DFT results

| Crystal | Space group | Functional | Result |
|---|---|---|---|
| Ag3AlF6 | P21/c | DFT (r2SCAN) | elastic constant C11 75.9 GPa; elastic constant C12 74.2 GPa; elastic constant C13 61.1 GPa; elastic constant C22 96.5 GPa; elastic constant C23 74.7 GPa; elastic constant C33 87.7 GPa |
| CdGe2Br6 | C2/m | r2SCAN+rVV10 | ΔHf -0.71 eV per atom |
| RhTi2Te4 | C2/m | DFT (r2SCAN) | ΔHf -0.71 eV per atom |
| SrTl | Pm-3m | DFT (r2SCAN) | DOS at the Fermi level 0.52 per eV per atom |